First-principles data

Within HSE06 hybrid DFT, Ca2Mn2VO8 [C2] is found to have a formation enthalpy of -2.45 eV/atom.
Within vdW-DF3-opt1, SrPb3Ba2B2N6 [I4mm] is found to have a formation enthalpy of -0.52 eV/atom.
Within BLYP+D3(BJ), Ag2SeO4 [Fddd] (remark: doubtful: it includes the strain energy of another functional's geometry) is found to have a formation enthalpy of -0.16 eV/atom. In the lab, Ag2SeO4 (Fddd) shows a formation enthalpy of -420.69 kJ/mol.
Au5Zn4Al [P4/mmm] was studied in WC (remark: doubtful: it includes the strain energy of another functional's geometry), where its formation enthalpy equals -0.29 eV/atom.
Within DFT (PBEsol), Ca3Ag7Zn2 [R-3m] is found to have a formation enthalpy of -0.25 eV/atom.
Sc2CoSiGe [C2/m] was studied in HSE06 hybrid DFT, where its formation enthalpy equals -0.79 eV/atom.
Within DFT-LDA, ZrNbMn2 [Fm-3m] (remark: doubtful: it includes the strain energy of another functional's geometry) is found to have a formation enthalpy of -0.08 eV/atom.
Within r2SCAN meta-GGA, GaAl3As3Bi [R3m] is found to have a formation enthalpy of -0.39 eV/atom.
SrCa2Zn2Ga2 [R-3m] was studied in r2SCAN meta-GGA, where its formation enthalpy equals -0.42 eV/atom.
Within SG4, Pd5AgZn4 [P4/mmm] (remark: doubtful: it includes the strain energy of another functional's geometry) is found to have a formation enthalpy of -0.48 eV/atom.
Within DFT (PBEsol), Zr2IrPtSi2 [Pmn21] is found to have a formation enthalpy of -1.20 eV/atom.
Within rSCAN, Ga2SSe2 [Cm] (remark: doubtful: it includes the strain energy of another functional's geometry) is found to have a formation enthalpy of -0.73 eV/atom.